Computed values

[HSE06] GaBiTe (Pm): theoretical energy band gap = 1.29 eV
[HSE06] Cu6La2Si3 (P-62m): theoretical energy band gap = 0.00 eV
[r²SCAN+rVV10] C6H8O2 (C2/m): theoretical energy band gap = 5.64 eV
[HSE06] RuTl2RbF8 (P2/m): theoretical energy band gap = 1.15 eV